Q: What does LAK + Boltzmann transport with a constant relaxation time give for HgNa₂Pb (Cmcm, no. 63) (r2SCAN-relaxed structure, c < b < a) (remark: the same calculation in r2SCAN missed its lab check on Hall coefficients for a constant mean free path; a component's sign depends on the scattering that is assumed; so anisotropic that a polycrystal's value can lie far from the mean)?
A: The ordinary Hall coefficient R0 at 295 K in a weak field parallel to a (negative for electron-like carriers) is -24.8 ×10⁻¹⁰ m³/C, the initial slope dρ_H/dB of the ordinary Hall resistivity for B ∥ b at 295 K (negative if electron-like) is 80.9 ×10⁻¹⁰ m³/C, the ordinary weak-field Hall coefficient at 295 K with the field along the c axis (negative for electron-like carriers) is 68.1 ×10⁻¹⁰ m³/C and the ordinary Hall effect (OHE) coefficient averaged over orientations at 295 K (weak field, negative for electrons) is 41.4 ×10⁻¹⁰ m³/C.

Task: estimate the ωB97X-D3(BJ) result for gaseous SiF3Cl⁻ (doublet, anion of: chlorotrifluorosilane).
Answer: shortest central atom–ligand distance d(Si–F) 1.630 Å, longest center-to-ligand Si–F distance 1.672 Å, Si–Cl interatomic distance 2.318 Å, smallest Cl–Si–F bond angle 94 deg, maximum bond angle θ(Cl-Si-F) 163 deg and smallest fluorine–silicon–fluorine angle 97 deg